{"formula": "amorphous InGaZnO_x (In/Ga/Zn molar ratio 3/2/1)", "case": "O atom (bonded to 2 In and 1 Zn; to 2 In and 2 Zn without the defect; 2.52 Å from the defect) at interstitial H (charge -1; as H on metal; nearest metals Zn at 1.8 Å, In at 1.8 Å, In at 2.7 Å, Zn at 3.3 Å and Zn at 3.3 Å)", "xc": "HSE06 on r²SCAN geometries", "remark": "such values missed their lab check; a learned potential made the glass; usually not the lowest form at this charge; the sign means little, as η is near 1", "electric quadrupole coupling constant C_Q of the O-17 nucleus [MHz]": 4.66}
{"formula": "amorphous InGaZnO_x (In/Ga/Zn molar ratio 3/1/1)", "case": "O atom (bonded to 3 In and 1 Ga; 2.85 Å from the defect) at an O vacancy (charge 0; the missing O was bonded to 4 In; nearest metals In at 1.8 Å, In at 2.1 Å, In at 2.4 Å, In at 2.6 Å and In at 3.8 Å)", "xc": "HSE06 on r²SCAN geometries", "remark": "such values missed their lab check; a learned potential made the glass", "electric quadrupole coupling constant C_Q of the O-17 nucleus [MHz]": -3.14}
{"formula": "O vacancy in amorphous In–W–Zn–O with a cation ratio In:W:Zn of 3:1:2", "case": "E_F at the CBM, referenced to ½O2", "xc": "HSE", "remark": "a learned potential made the glass; not checked against measurements; single trapped electrons weren't searched, and may be lower in hybrids; some of its traps are shallow in r2SCAN, and may ionise in a larger cell; at some sites another trap is over 1 eV lower", "formation energy standard deviation among defect sites, charge 0 [eV]": 0.46}
{"formula": "clean (100)-oriented TiN surface", "case": "W atom (in F4W; bonded to 4 F, and to N and 2 Ti of the surface) of the adsorbed product of the step WF5* → WF4* + F* (earlier: WF6 dissociates at its bond to F), coverage 0.86 × 10¹⁴ cm⁻²", "xc": "r²SCAN on r²SCAN+rVV10 geometries", "remark": "the product may have lower forms", "ground-state QTAIM charge of W [e]": 1.82, "final-state Bader charge of W, including the core-hole charge [e]": 1.50, "change in adsorbate Bader electron population from the ground state to the core-hole state (overestimates electron transfer)": 1.22}
{"formula": "ordered Hf0.5Zr0.5O2", "sg": "Pc", "case": "W–Sr complex (W(Hf)–Sr(Hf)), atomically ordered alloy, global-minimum geometry for each charge state q", "xc": "HSE", "remark": "the supercell may bias an open shell's anisotropy; not checked against measurements", "ΔE^f (q = -1, E_F = E_v, hydrostatic, ΔV/V_0 = -1.5%) [meV]": 201, "ΔE^f (q = -1, E_F = E_v, hydrostatic, ΔV/V_0 = +1.5%) [meV]": -199, "formation energy at -2% (001) biaxial strain relative to the unstrained crystal, charge state -1, Fermi level at the valence band maximum [meV]": 271, "formation energy relative to the unstrained crystal at -1% strain under [100] uniaxial stress, charge -1, Fermi energy at the valence band edge [meV]": 16, "formation energy relative to the unstrained crystal at +1% strain under [100] uniaxial stress, charge -1, Fermi energy at the valence band edge [meV]": -24}
{"formula": "monoclinic zirconia", "case": "vacancy–Ta complex (V(Zr)–Ta(Zr)), global-minimum configuration found for each charge state", "xc": "DD-r²SCAN", "remark": "not checked against measurements", "defect relaxation volume in charge state -3 at E_F = E_VBM [Å^3]": 4.2, "trace of the relaxation volume tensor for q = -3, E_F at the CBM [Å^3]": 3.3, "biaxial strain coefficient of the formation energy ((001) plane, tensile strain positive) in charge state -3, Fermi energy at the valence-band maximum [meV/%]": -152, "formation energy change per unit tensile strain under [100] uniaxial stress, q = -3, E_F at the valence band maximum [meV/%]": -140}
{"formula": "pristine anatase TiO2(101)", "case": "O atom (bonded to C and Al, and to Ti of the surface) of intact adsorbed AlMe2(OiPr), coverage 0.86 × 10¹⁴ cm⁻²", "xc": "r²SCAN ΔSCF on r²SCAN+rVV10 geometries", "remark": "not checked against measurements", "O 1s core-level shift (CLS) referenced to the O with bonded neighbors C and Al in the free Me2Al(OiPr) molecule [eV]": -0.01, "initial-state part of the O 1s shift (relative to O bonded to C and Al in gaseous AlMe2(OiPr)) [eV]": 1.75, "final-state (screening) part of the O 1s shift (relative to O bonded to C and Al in gaseous AlMe2(OiPr)) [eV]": -1.76}
{"formula": "fluorinated monoclinic HfO2(-111), with 18.3 F per nm²", "case": "Hf atom (bonded to 4 N, and to F of the surface) of intact adsorbed Hf(NEtMe)4, coverage 0.76 per nm²", "xc": "HSE06 ΔSCF on r²SCAN+rVV10 geometries", "remark": "its lab check passed, but had no case like this; the surface is metastable, as it has a lower form; a bond of the surface opens; less sure for a transition metal in a compound", "Hf 4f7/2 CLS relative to the substrate component [eV]": -2.25}
{"formula": "Mo3Al", "sg": "Pm-3n", "case": "dissolved W, rich limits set by the pure elements or spontaneous vacancies, ignoring other compounds", "xc": "optB86b-vdW on r²SCAN geometries", "remark": "the same calculation in r2SCAN missed its lab check", "activation energy for Mo-vacancy-mediated diffusion at equilibrium under Mo-rich conditions, referenced to the most stable site [eV]": 6.57, "equilibrium activation energy Q for diffusion via Mo vacancies in the Al-rich limit, measured from its lowest-energy site [eV]": 6.26}
{"formula": "cubic zinc telluride", "sg": "F-43m", "case": "substitutional Al impurity at the Zn site (Al(Zn)), defect charge +1, local symmetry Td", "xc": "HSE06 at r²SCAN's lattice", "Al–Te separation averaged over 4 neighbours of the defect's aluminum atom (64-site supercell, single-k-point sampling) [Å]": 2.633}
{"formula": "SiO2(101) (α-cristobalite, 4.9 single silanols/nm²)", "case": "band of the bend of OH bonded to Hf and Zr (the highest in wavenumber of 3 such; one mode per cell) at the reacting site after the step Zr-O-H* + HfCl4 → Zr-O-HfCl3* + HCl (earlier: ZrCl4 binds at O-H and loses Cl as HCl, then H2O replaces the grafted group's Cl with OH, releasing HCl (three times)), simulation cell of 1.6 nm²", "xc": "GGA-PBEsol", "remark": "not checked against measurements; the product may have lower forms", "infrared intensity I_⊥ (per cell, field perpendicular to the surface plane) [km/mol]": 46}
{"formula": "amorphous gallium-zinc oxide (1:1 Ga:Zn)", "case": "O atom (bonded to 2 Ga and 2 Zn; 3.33 Å from the defect) at interstitial H (charge +1; as a hydroxyl; nearest metals Ga at 2.4 Å, Zn at 2.7 Å, Ga at 2.8 Å, Zn at 2.8 Å and Ga at 3.4 Å)", "xc": "HSE06 on r²SCAN geometries", "remark": "such values missed their lab check; a learned potential made the glass", "electric quadrupole coupling constant C_Q of the O-17 nucleus [MHz]": 2.03}
{"formula": "F2 adsorbed on fluorinated bixbyite In2O3(111) with 3.4 bridging F per nm²", "case": "0.56 intact molecules per nm²", "xc": "r²SCAN+rVV10", "remark": "at best metastable, as a reacted form is lower in r2SCAN+rVV10", "surface deformation energy [eV]": 0.14, "adsorbate deformation energy [eV]": 0.52, "interaction energy between the distorted adsorbate and distorted surface [eV]": -1.12, "non-local van der Waals contribution to the adsorption energy [eV]": -0.11, "ΔZPE_ads [eV]": 0.02, "harmonic wavenumber of the highest-frequency adsorbate mode [cm⁻¹]": 545}
{"formula": "gas-phase oxidative addition Rh(acac)(cod) + N2H4 → Rh(acac)(NH2)2(cod)", "case": "acac: acetylacetonate, cod: 1,5-cyclooctadiene", "xc": "PW6B95-D3(BJ)//ωB97X-D3(BJ)", "remark": "the same calculation in ωB97M-V missed its lab check on activation energies; spin-contaminated", "activation enthalpy ΔH‡ at 298 K for the singlet pathway from isolated reactants [kJ/mol]": 198.2}
{"formula": "aqueous complexation reaction [Rh(H2O)6]³⁺ + C5H7O2⁻ = [Rh(C5H7O2)(H2O)4]²⁺ + 2 H2O", "case": "ligand, in any protonation state: acetylacetonate", "xc": "LC-ωPBE-D3(BJ)/SMD//B3LYP-D4 with no outer waters", "remark": "the same calculation in ωB97M-V/SMD missed its lab check; the method's mean absolute error on like measurements is 10.4 log units", "log₁₀ K_bind (25 °C)": 30.2}
{"formula": "orthorhombic (Pca2_1) HfO2(001) ferroelectric capacitor with Mo(110) electrodes at zero bias", "case": "8 cation planes thick, bcc Mo strained to fit the film, abrupt single-domain model, polarization counted from cubic fluorite, with 1/2 O removed for each outermost cation at its top interface, polarized toward the top interface", "xc": "PBEsol on r²SCAN+rVV10 geometries", "remark": "not checked against measurements", "through-thickness electric field in the film (positive along P, negative against it) [MV/cm]": -3.8}
{"formula": "GeO2-on-germanium system with (001) substrate orientation", "case": "O atom (bonded to 2 Ge at 1.69 to 1.88 Å with an angle of 122°; 1.9 Å from the defect's centre; 5.3 Å into the amorphous GeO2 from the interface) at a Ge dangling bond (backed by three O) (charge -1; 3.4 Å into the amorphous GeO2 from the interface) in a stack", "xc": "HSE", "remark": "one small model of the interface", "IAO atomic charge of oxygen in the electronic ground state [e]": -0.83}
{"formula": "tetragonal Ta4N5", "sg": "I4/m", "case": "substitutional Ni impurity at the N site (Ni(N)), most stable of the symmetry-inequivalent sites", "xc": "PBEsol on r²SCAN geometries", "remark": "not checked against measurements", "defect formation energy of dissolved Ni, chemical potentials set by bulk Ni and N2 [eV]": 3.11}
{"formula": "the reaction SiH3Cl* → SiH2Cl* + H* on Si-terminated NiSi2(111) precovered with 7.8 CO per nm²", "case": "1.15 nm² cell", "xc": "rev-vdW-DF2", "remark": "this method missed its lab check on clean surfaces' barriers; the surface itself rearranges; the layer rearranges into a lower form than its reference; an adsorbed state may be short-lived; the layer has a lower arrangement that the search missed; counts from the reactant's rearranged layer; the layer is metastable", "activation barrier relative to the adsorbed reactant [eV]": 1.01}
{"formula": "reaction RuCp2(g) + 6 AlH3(N(CH3)3)(g) → RuAl6(s) + 6 N(CH3)3(g) + 5 C2H4(g) + 4 H2(g)", "xc": "rev-vdW-DF2", "remark": "this method missed its lab check, putting depositions too far uphill", "reaction energy (electronic) [eV]": -2.28, "reaction Gibbs energy at 200 °C with all gaseous species at partial pressures of 1 bar [eV]": -7.27, "reaction Gibbs energy at 300 °C with all gaseous species at partial pressures of 1 bar [eV]": -8.37, "reaction Gibbs energy at 400 °C with all gaseous species at partial pressures of 1 bar [eV]": -9.47}
{"formula": "amorphous indium-gallium oxide (1:5 In:Ga)", "case": "O atom (bonded to 1 In and 2 Ga; 3.90 Å from the defect) at an O vacancy with one H 4.1 Å away (charge +1; as H on metal; the missing O was bonded to 3 Ga; the metals nearest to the vacant site are Ga at 2.2 Å, Ga at 2.6 Å, Ga at 2.9 Å, Ga at 3.1 Å and Ga at 3.1 Å)", "xc": "r²SCAN", "remark": "not checked against measurements; a learned potential made the glass; without the cell's charged background, about 0.2 eV higher per unit of positive charge; with the core hole its sign may differ", "O 1s binding energy shift without final-state effects, relative to the O average in the defect-free film [eV]": 0.34, "initial-state oxygen 1s core-electron binding energy minus that of the same atom without the defect [eV]": 0.42}
{"formula": "interstitial H in amorphous In-Ga-Zn oxide (In:Ga:Zn = 2:1:1)", "case": "171-atom sample no. 6, Fermi level at the conduction band minimum, against ½H2", "xc": "r²SCAN", "remark": "a learned potential made the glass; the activation energy is too high, to judge by measurements", "E_f + E_m (lowest formation energy, long-range migration barrier), q = +1 [eV]": -0.09}
{"formula": "wurtzite AlN", "sg": "P63mc", "case": "B on Al's site next to a vacancy of Al, charge -2, C1 symmetry, atom: the defect's B, with 4 N as neighbours", "xc": "r²SCAN", "on-site force constant along the stiffest axis (all other atoms fixed) [eV/Å²]": 20.2, "self-force constant along the middle principal axis with the rest of the lattice frozen [eV/Å²]": 16.1, "on-site force constant along the softest direction (all other atoms fixed) [eV/Å²]": 12.1}
{"formula": "HfN", "sg": "Fm-3m", "case": "Nb migration by the vacancy mechanism, on Hf's site, paired with a vacancy of Hf", "xc": "optB86b-vdW on r²SCAN geometries", "remark": "not checked against measurements", "E_b(solute–vacancy), with E_b > 0 for attraction [eV]": 0.04}
{"formula": "amorphous Ti47N33O20 with one added Zr atom", "case": "starting positions at the largest voids, after relaxation, mean over sites", "xc": "RPBE on r²SCAN geometries", "remark": "not checked against measurements; a learned potential made the glass", "formation energy in the Zr-rich limit (bulk Zr reference) [eV]": -0.51}
{"formula": "amorphous InGaZnO_x (In/Ga/Zn molar ratio 2/1/2)", "case": "Zn atom (bonded to 5 O at 1.93 to 2.14 Å), no defects, quench #5", "xc": "r²SCAN", "remark": "such values missed their lab check; a learned potential made the glass", "⁶⁷Zn quadrupole coupling constant (C_Q) [MHz]": -11.8, "η (EFG)": 0.80}
{"formula": "bare (0001)-oriented cobalt surface", "case": "ordered monolayer of the phosphonic acid C12H11O3P (R-PO(OH)2 → RPO3H* + ½ H2, R = biphenyl-4-yl), 3.17 molecules/nm², 1 per cell", "xc": "BEEF-vdW on rev-vdW-DF2 geometries", "remark": "not checked against measurements", "average reaction energy per adsorbate (uncoated surface and gas as reference, negative = favourable) [eV]": -1.70, "work function Φ of the uncoated substrate [eV]": 5.13}
{"formula": "amorphous Si2N2O with 1.7 NH2, 3.4 OH and 3.4 NH per nm²", "case": "etch step (*NH)2(*O)SiF + HCl(g) → (*NH)(*O)SiClF + *NH2 (HCl breaking the Si-N back bond), at the Si that starts bonded to F at 1.59, O at 1.64, N at 1.69 and N at 1.71 Å, whose 1.71 Å bond breaks, 1.18 nm² cell", "xc": "transition-state theory on rev-vdW-DF2//r²SCAN+rVV10", "remark": "r2SCAN+rVV10 missed its lab check on barriers; a higher saddle may lie on the way; a proton is already shared or passed in the adsorbed state; its edge-sharing tetrahedra may be unusually reactive; one patch of a glass that a learned potential made; one site of one small amorphous model; the saddle covers only a later part of the step; the surface is metastable, as it has a lower form", "log10 of the rate constant in s⁻¹ for reaction from the adsorbed state at 25 °C": -4.6, "log10 of the rate constant in s⁻¹ for reaction from the adsorbed state at 250 °C": 2.7, "log10 of the rate constant in s⁻¹ for reaction from the adsorbed state at 600 °C": 6.7}
{"formula": "bare GaP(110)", "case": "reaction Be (adatom) + Ga (top layer) → Be (top layer) + Ga (adatom) (incorporation of an adatom), simulation cell of area 1.25 nm²", "xc": "r²SCAN+rVV10", "remark": "charges from the smooth valence density", "Bader charge of the Be atom (as an adatom) [e]": 1.43, "Bader charge of the Be atom (in the top layer) [e]": 1.58}
{"formula": "C on Se's site beside a vacancy of Se in the same plane in free-standing monolayer 2H-MoSe2", "xc": "HSE", "remark": "a lower bound, as the guest's own compounds aren't counted; not checked against measurements", "formation energy of the defect in its neutral state, Mo-rich, with C from graphite [eV]": 4.04, "formation energy of the defect in its neutral state, Se-rich, with C from graphite [eV]": 6.35}
{"formula": "the reaction cyclo[C(CH3)(O)CHCHCHCH]* → (MeCp)* + O* on Rh(100)", "xc": "RPBE//rev-vdW-DF2", "remark": "not checked against measurements", "reaction energy for separately adsorbed reactants and products [eV]": -0.59}
{"formula": "reaction Mo(PF3)3* → Mo(PF3)2* + PF3* on Mo/Si-terminated tetragonal MoSi2(110)", "xc": "RPBE//rev-vdW-DF2", "remark": "a ligand is bound by another atom than usual; no saddle, and the path may rise further", "barrier along the proposed path, relative to the adsorbed reactant [eV]": 0.03}